Formula  System  Theory  Remark  Energy of the product relative to the separated reactants [eV]
(0001)-oriented titanium with a clean surface  etch step ClF3(g) → Cl (on 3 Ti) + 3 F (each on 3 Ti) (ClF3 breaking its Cl-F bond), periodic surface cell, 1.19 nm² in area  RPBE//r2SCAN+rVV10  not checked against measurements; its electronic state is in doubt; r2SCAN+rVV10's magnetism here may be an artefact  -16.04